First-principles data

r2SCAN+rVV10 run on tetragonal (P42/nmc) Hf0.5Zr0.5O2 with Y on 12.5% of the cation sites and F on 6.25% of the anion sites, stress-free, one quasi-random Hf14Zr14Y4O60F4 cell (remark: the tetragonal cell is distorted, and is tetragonal only on average) finished: effective coordination number of Y = 7.5, average length of bonds to Y = 2.305 Å, effective coordination number of Hf = 6.6, average length of bonds to Hf = 2.134 Å, effective coordination number of Zr = 6.7, average length of bonds to Zr = 2.153 Å
r2SCAN+rVV10 run on ZrO2 in the monoclinic P21/c phase, Y substituting on 3.12% of cation sites and Cl on 1.56% of anion sites, zero pressure, one Zr31YO63Cl SQS finished: effective coordination number of Y = 6.1, average length of bonds to Y = 2.258 Å, effective coordination number of Zr = 6.7, average length of bonds to Zr = 2.147 Å, effective coordination number of O = 3.4, average length of bonds to O = 2.148 Å